DFT results

According to HSE06 on r2SCAN geometries, an O atom (bonded to 2 Ga and 1 Zn; 2.77 Å from the defect) at interstitial H (charge -1; as H on metal; nearest metals Ga at 1.6 Å, Ga at 2.1 Å, Zn at 3.3 Å, In at 3.3 Å and Ga at 3.3 Å) in InGaZnO4 in the amorphous phase (remark: such values missed their lab check; a learned potential made the glass; usually not the lowest form at this charge) has a quadrupole coupling C_Q of ¹⁷O of 3.34 MHz.